Simulation summary

[r²SCAN] Nb3Se4 (P63/m): ω_p = 1.67 eV, root-mean-square Fermi velocity = 2.16 ×10⁵ m/s, figure of merit ρ_0λ = 47.0 ×10⁻¹⁶ Ω m², minimum plasma energy ħω_p = 0.54 eV, maximum Drude plasma frequency = 2.80 eV, figure of merit ρλ along the optimal transport axis = 17.5 ×10⁻¹⁶ Ω m²
[r²SCAN] CaCuAl3 (Pnma, No. 62): ω_p = 4.14 eV, root-mean-square Fermi velocity = 6.70 ×10⁵ m/s, figure of merit ρ_0λ = 20.4 ×10⁻¹⁶ Ω m², minimum plasma energy ħω_p = 2.13 eV, maximum Drude plasma frequency = 5.80 eV, figure of merit ρλ along the optimal transport axis = 10.8 ×10⁻¹⁶ Ω m²